Computed values

Formula	Symmetry	Functional	Result	lab value
Mn9Al2Si8O24(OH)8	P-1	r²SCAN+U	spontaneous magnetization 0.095 T	-
divanadium pentoxide (V2O5)	Pnma	r²SCAN+rVV10	shear modulus G 36.1 GPa; Young modulus 88.3 GPa; lateral contraction ratio ν 0.22; theoretical density 3.49 g/cm3; incompressibility K 42.5 GPa; Ranganathan–Ostoja-Starzewski anisotropy index 1.3	V2O5 (Pmmn): bulk modulus 50 GPa; V2O5 (orthorhombic, Pmmn): density 3.36 g/cm³
Ir6 P1 Sc2	Fm-3m	r2SCAN meta-GGA	volume per atom 15 Å^3/atom	-
Am(BF4)2	C2/m	r2SCAN meta-GGA	valence-band separation Ev1 − Ev2 within the VBM spin channel 0.00 eV	-
C3H3O2N4I	P-1	r²SCAN+rVV10	single-crystal elastic constant C45 -1.5 GPa; single-crystal elastic constant C46 5.6 GPa; single-crystal elastic constant C56 -0.5 GPa	-
Al2 Hg1 O4	I-4	r2SCAN meta-GGA	average Bader volume of Hg 21.0 Å3; average Bader volume of Al 3.5 Å3; average Bader volume of O 16.9 Å3	-
Au2 La3 Sb3	P6_3/mmc	r²SCAN+rVV10	intensity reflection coefficient at 450 nm 44 %; intensity reflection coefficient at 550 nm 45 %; intensity reflection coefficient at 633 nm 49 %; intensity reflection coefficient at 650 nm 50 %	-
Cr2 In1 Te8 V2	Imm2	r²SCAN+rVV10	volume per atom 28 Å^3/atom	-
Au4 Ga2 La1 Mg1	R-3m	r2SCAN meta-GGA	lanthanum electric field gradient (Vzz) 0.33 ×10²¹ V/m²; ηQ(La) 0.00; modulus of the lanthanum nuclear quadrupole coupling e²Qq/h 1.64 MHz; highest nuclear quadrupole resonance frequency of lanthanum 0.351 MHz; magnesium electric field gradient (Vzz) 0.76 ×10²¹ V/m²; ηQ(Mg) 0.00	-
Be1 Ca1 N4 Zr2	Cmcm	HSE06 hybrid DFT	theoretical direct band gap 1.67 eV; theoretical band gap with SOC 1.40 eV	-
SrNpF6	Fm-3m	r²SCAN+U	E_form -4.0 eV/atom	-
Cu1 Hg1 O4 Pt1	Imma	r²SCAN+U	magnitude of the spin contribution to the copper magnetic moment in the presence of SOC 0.67 μ_B	-
Ca1 S4 Sn3	Pm	HSE06 hybrid DFT	theoretical Eg 0.8 eV	-
In2 Mg1 N2	R-3m	r²SCAN shifted to the HSE06 gap	theoretical onset energy in excess of the band gap Eg 0.12 eV; photon energy hν at the 10 per micron onset of direct absorption 2.40 eV; direct contribution to the absorption coefficient at 589 nm 8.4 per μm; ideal solar cell efficiency for a 0.5 μm thick absorber with direct absorption only 28.6 %	-
Y2Fe5B4	Fmmm	r2SCAN meta-GGA	real part of the dielectric constant at a wavelength of 633 nm 4.2; imaginary relative permittivity (2nk) at 633 nm 16	-
NbTeSe	R3m	HSE06 hybrid DFT	theoretical Eg 0.0 eV	-
La8 P3 S1 Se4	R-3m	r²SCAN+rVV10	bulk modulus B0 77 GPa	-
C4H8BNaO4	C2/c	r²SCAN+rVV10	m*_DOS (electrons) 2.0 m0; effective density of states at the conduction band edge at 300 K 7.2e+19 cm⁻³; energy separation to the next conduction band 0.59 eV; hole mass 3.8 m0; effective hole mass for density of states calculations 4.5 m0; VB effective density of states at 300 K 2.4e+20 cm⁻³	-
In3 Ti4 W1	P4/mmm	r2SCAN meta-GGA	shear modulus G 53.5 GPa; Young modulus 139 GPa; lateral contraction ratio ν 0.29; theoretical density 8.15 g/cm3; incompressibility K 110 GPa; Ranganathan–Ostoja-Starzewski anisotropy index 1.2	-
CdSb2H4F16	P-1	r²SCAN+rVV10	number of electrons in occupied 1s states per H atom 0.3; barycentre of the filled part of the H 1s band referenced to the valence band edge Ev -5.40 eV; number of electrons in occupied 2p states per F atom 5.6; barycentre of the filled part of the F 2p band referenced to the valence band edge Ev -1.61 eV	-
chalcopyrite AISe	I-42d	r²SCAN+rVV10	effective mass of electrons in the (001) plane 0.079 m0; electron effective mass along c 0.064 m0	-
Ag2 Ge1 S2 Se2 Sr1	C2	r2SCAN meta-GGA	sulfur electric field gradient (Vzz) 12.8 ×10²¹ V/m²; ηQ(S) 0.55; modulus of the sulfur nuclear quadrupole coupling e²Qq/h 21.4 MHz; highest nuclear quadrupole resonance frequency of sulfur 11.2 MHz	-
Pd2IrO6	Pnnm	r2SCAN meta-GGA	Pd magnetic moment -0.05 μ_B; Ir magnetic moment 0.44 μ_B	-
Al4 Ir2 La1 Rh1	R-3m	r2SCAN meta-GGA	lanthanum electric field gradient (Vzz) -2.36 ×10²¹ V/m²; ηQ(La) 0.00; modulus of the lanthanum nuclear quadrupole coupling e²Qq/h 11.8 MHz; highest nuclear quadrupole resonance frequency of lanthanum 2.52 MHz; rhodium electric field gradient (Vzz) -0.62 ×10²¹ V/m²; ηQ(Rh) 0.00	-